Computed values

With r2SCAN+rVV10, we obtain for barium-doped Hf0.5Zr0.5O2 in the polar Pca2_1 phase, Ba on 3.12% of cation sites with compensating V_O on 1.56% of O sites (clamped to the polar phase's (001) plane at -1% biaxial strain, in its own lowest orientation, one quasi-random Zr16Hf15BaO63 cell) an average QTAIM atomic charge of Ba of 1.52 e, an average QTAIM atomic charge of Hf of 2.72 e, an average QTAIM atomic charge of Zr of 2.68 e and an average QTAIM atomic charge of O of -1.35 e. Calculations on Ba/Mo-codoped HfO2 in the antipolar Pbca phase, 6.25 cation% Ba and 6.25 cation% Mo (stress-free, one quasi-random Hf28Ba2Mo2O64 cell) with r2SCAN+rVV10 yield an average QTAIM atomic charge of Ba of 1.54 e, an average QTAIM atomic charge of Hf of 2.72 e, an average QTAIM atomic charge of Mo of 2.85 e and an average QTAIM atomic charge of O of -1.33 e. Calculations on monoclinic (P21/c) Hf0.5Zr0.5O2 with Ba on 6.25% of the cation sites and compensating vacancies on 3.12% of the O sites (clamped to the polar phase's (111) plane at 0% biaxial strain, in its own lowest orientation, one quasi-random Hf15Zr15Ba2O62 cell) with r2SCAN+rVV10 yield an average QTAIM atomic charge of Ba of 1.55 e, an average QTAIM atomic charge of Hf of 2.72 e, an average QTAIM atomic charge of Zr of 2.67 e and an average QTAIM atomic charge of O of -1.35 e.